Task: estimate the r2SCAN result for a neutral Ta-on-Mg antisite in MgTaNbO6 (P-421m) (36-atom cell) (remark: doubtful: the cell isn't fully relaxed).
Answer: net magnetic moment of the simulation cell (spin only) 3 μ_B and largest local spin magnetic moment μ_spin 0.538 μ_B

Q: What does PBEsol give for Cu substituting for Pt (next to 4 Ni, 4 Pd and 4 Pt) in PdCoPt3Ni3 (P-4m2) (8.33% Cu)?
A: The mean density of states in a window of roughly ±0.4 eV centred on E_F is 1.292 states/eV per atom, the spin polarisation in the vicinity of the Fermi level is -44.64 %, the net magnetic moment of the simulation cell (spin only) is 20.47 μ_B and the largest local spin magnetic moment μ_spin is 1.903 μ_B.

Task: estimate the PBEsol+D3(BJ) result for ordered In₀.₈Al₀.₂As (Cm).
Answer: calculated energy of the lowest unoccupied state relative to the highest occupied state 0.066 eV

Task: estimate the MACE-MPA-0 (machine-learned potential) result for Ga₃PAsSb (P3m1).
Answer: polycrystalline shear modulus in the Voigt-Reuss-Hill approximation 30.26 GPa, Young's modulus (Voigt–Reuss–Hill average) 77.48 GPa, C11 102.6 GPa, C12 38.19 GPa, C13 32.27 GPa and C33 119.1 GPa

Q: What does PBE0@PBE give for a (112̄0)-oriented CuPt-ordered GaP₀.₅As₀.₅ surface (R3m) (7.8 Å thick film)?
A: The IP is 5.86 eV.

Task: estimate the r2SCAN result for the (100) face of anhydrite II (CaSO₄) (3.5 Å thick film).
Answer: IP 7.46 eV

Q: What does vdW-DF-cx give for Si2CGe (P3m1)?
A: The mean density of states in a window of roughly ±0.4 eV centred on E_F is 0.215 states/eV per atom.

Q: What does MACE-MPA-0+D3(BJ) (machine-learned potential) give for a free-standing 2D crystal of BiSbTe₃ (R3m) (2-layer)?
A: The cleavage energy is 0.50 J/m².

Task: estimate the PBE result for Zn_Au in AuCrO₂ (R3̄m) (25% Zn doping) (remark: doubtful: the moment doesn't fit the electron count, so bands are partly filled on this k-mesh).
Answer: net magnetic moment of the simulation cell (spin only) 11.29 μ_B and largest local spin magnetic moment μ_spin 2.785 μ_B

Q: What does PBE+D3(BJ) give for MgZnAsCl (P3m1)?
A: The frequency of the lowest Γ-point optical mode (negative values denote imaginary frequencies) is 39.03 1/cm.

As measured, ZnTe (F-43m) has an electron affinity of 3.5 eV (approximate value).
Q: What does BLYP give for a (112̄0)-oriented wurtzite ZnTe surface (8.6 Å thick film)?
A: The CBM depth below vacuum is 2.63 eV.

Task: estimate the PBE+D3 result for a thin film exposing the (101̄0) face of AlN (thickness ~14 Å, In replacing the outermost Al atoms).
Answer: CBM depth below vacuum 3.94 eV

Q: What does PBEsol give for CsLaCdN₂ (Cmc2₁)?
A: The lattice parameter a is 3.702 angstrom, the lattice parameter b is 18.20 angstrom, the unit cell dimension c is 6.173 angstrom, the density ρ is 6.585 g/cm^3, the mean nearest-neighbour distance is 2.434 angstrom and the minimum distance between any two atoms is 2.248 angstrom.

Q: What does rev-vdW-DF2 give for V_Mo⁰ (site 2 of 3) in ordered W₀.₂₅Mo₀.₇₅S₂ (Pmm2) (24-atom host supercell) (remark: doubtful: the moment doesn't fit the electron count, so bands are partly filled on this k-mesh)?
A: The net magnetic moment of the simulation cell (spin only) is 1.809 μ_B and the largest local spin magnetic moment μ_spin is 0.249 μ_B.

Task: estimate the PBE+D3(BJ) result for ordered Hf₀.₅Zr₀.₅AsBr (P2/m).
Answer: heat of formation -0.92 eV per atom

Q: What does PBE give for a neutral Si vacancy (site 1 of 4) in PbGeSi4 (P3m1) (24-atom cell)?
A: The mean density of states in a window of roughly ±0.4 eV centred on E_F is 0.281 states/eV per atom.